DFT results

With HSE06, we obtain for Zr2WSe3Te3 (#8) (under 4 GPa pressure) a N(E) within ~0.2 eV of EF of 0.351 states/eV per atom.
Calculations on NiPt3Ge4 (#6) with OFR2 yield a N(E) within ~0.2 eV of EF of 0.311 states/eV per atom.
Calculations on Ga3Cu3Ag (#107) with BLYP yield a N(E) within ~0.2 eV of EF of 0.259 states/eV per atom.
With v2-sregTM, we obtain for In2AsSb (P4/nmm) (started as Pmmn) (remark: doubtful) a N(E) within ~0.2 eV of EF of 0.335 states/eV per atom.
Calculations on Sn3Se2Te4 (#187) (at the lattice parameters of Mo3Se2Te4) with r²SCAN+rVV10 yield a N(E) within ~0.2 eV of EF of 0.575 states/eV per atom.
With HSE06, we obtain for Pd6SbTe2 (I4mm) (-1% biaxial strain in the (001) plane) a N(E) within ~0.2 eV of EF of 0.351 states/eV per atom, an E_strained − E_unstrained of 1.504 meV per atom and a mean in-plane stress σ∥ (positive = tensile) of -1.193 GPa.
Calculations on lanthanum monobismuthide (#123) (under 6 GPa pressure) with PBEsol yield a N(E) within ~0.2 eV of EF of 0.474 states/eV per atom.
With WC, we obtain for InBi (P-6m2) (+2% uniaxial strain along [0001]) (remark: doubtful: the k-mesh, or the interpolation on it, may be too coarse) a N(E) within ~0.2 eV of EF of 0.541 states/eV per atom.
With LDA+SOC, we obtain for CNb2 (#164) (at the lattice parameters of CV2) a N(E) within ~0.2 eV of EF of 0.514 states/eV per atom and an average electron speed at the Fermi level of 5.016 10⁵ m/s.
With GFN1-xTB (tight binding), we obtain for SnGe5C2 (#25) a N(E) within ~0.2 eV of EF of 0.045 states/eV per atom, an arithmetic mean of the Voigt and Reuss shear moduli of 40.77 GPa, a Young's modulus (Voigt–Reuss–Hill average) of 106.7 GPa, a VRH Poisson's ratio of 0.309, a Vickers hardness (empirical model) of 6.157 GPa and a vL (polycrystal) of 5.112 km s⁻¹.
With HSE06+D3(BJ), we obtain for 1T-TiTe2 (P-3m1) (-1% uniaxial strain along [11-20]) a N(E) within ~0.2 eV of EF of 0.312 states/eV per atom, an average electron speed at the Fermi level of 5.676 10⁵ m/s, an E_strained − E_unstrained of 0.595 meV per atom and a longitudinal stress in uniaxial tension (+) or compression (−) of -0.805 GPa.
With mBEEF, we obtain for Hf5Cd4Al (P4/mmm) (+1.5% biaxial strain in the (001) plane, other dimensions held) a N(E) within ~0.2 eV of EF of 0.886 states/eV per atom.
Calculations on Au2Ta3 (#139) with AM05 yield a N(E) within ~0.2 eV of EF of 0.607 states/eV per atom.
With mBEEF, we obtain for 3R-Nb2CS2 (-1.6% [11-20] uniaxial strain) a N(E) within ~0.2 eV of EF of 0.301 states/eV per atom.
Calculations on In3Ni2 (#164) (+2.4% strain along [0001], no Poisson relaxation) with LDA (VWN) yield a N(E) within ~0.2 eV of EF of 0.335 states/eV per atom.
With r²SCAN+D3(BJ), we obtain for Sn2NbS2Se4 (#156) ((0001) in-plane biaxial strain of +1.2%) a N(E) within ~0.2 eV of EF of 0.589 states/eV per atom, an E_strained − E_unstrained of 3.437 meV per atom and a mean in-plane stress σ∥ (positive = tensile) of 1.809 GPa.